Simulation summary

We ran PBEsol on HSE06 geometries on Te replacing O in α-quartz SiO2 [P3_221] (charge +1, spin 1/2, about C1 symmetry, nucleus: Si with 3 O at 1.59 to 1.60 Å and 1 Te at 2.47 Å, 2.47 Å from the atom with the most spin, mean of 2 alike) (remark: the isotropic part lacks core polarization) and found that its isotropic ²⁹Si hyperfine coupling a is 22.2 MHz and its axial ²⁹Si hyperfine coupling b (A∥ = a + 2b) is 0.85 MHz.
We ran HSE06 ΔSCF on r²SCAN+rVV10 geometries on an O atom (bonded to C; 5.4 Å above the adsorbate-free surface's top heavy atom) of intact adsorbed W(CO)6 on bare monoclinic HfO2(-111) (coverage 0.76 per nm²) (remark: its lab check passed, but had no case like this) and found that its core-level O 1s binding energy (from the vacuum level of the adsorbate-free surface, calibrated to one measured line) is 538.03 eV and its core-level O 1s binding-energy shift (relative to the substrate's own line) is 2.54 eV.